Simulation summary

Formula	Symmetry	Case	Functional	Result
U2Rh2In	P4/mbm	Pt substituting for Rh, 25% Pt	mBEEF	density of states within about 0.4 eV of the Fermi level 2.001 states/eV per atom; spin polarisation near the Fermi level 63.47 %; net spin moment of the cell 7.854 μB; largest spin moment on one atom 2.037 μB
Al4 C6 Hf1 Zr2	R-3m, rhombohedral	-	PBEsol	density of states within about 0.4 eV of the Fermi level 0.164 states/eV per atom; shear modulus (Hill average) 137.0 GPa; Young's modulus (Hill average) 334.8 GPa; elastic constant C11 394.7 GPa; elastic constant C12 130.7 GPa; elastic constant C13 91.50 GPa
Sr3Mg2Au4Ga2	P-3m1	neutral Sr vacancy (next to 6 Au, 3 Ga and 3 Mg), 44-atom cell	PBEsol	density of states within about 0.4 eV of the Fermi level 0.486 states/eV per atom
Mg1 S8 V4	F-43m, cubic	-	PBEsol	lattice constant a 9.711 Å; density 3.515 g/cm³; mean distance to the nearest neighbour 2.331 Å; shortest distance between two atoms 2.313 Å
Zr2Sn	P63/mmc	(11-20) surface, 10.0 Å film	r2SCAN	calculated band gap 0.0 eV
In3 S4	P-1, triclinic	neutral interstitial B, 35-atom cell, In-rich	PBEsol	defect formation energy 1.7 eV
Ga1 Sc3	Pm-3m, cubic	Si replacing Ga, 25% Si	r2SCAN	lattice constant a 4.356 Å; mean distance from the doped site to its 12 nearest neighbours 3.036 Å; change in volume per atom -1.355 %
delafossite copper indium oxide	R-3m, rhombohedral	-	rev-vdW-DF2	calculated widest gap near the Fermi level 0.424 eV; calculated gap between filled and empty levels 0.424 eV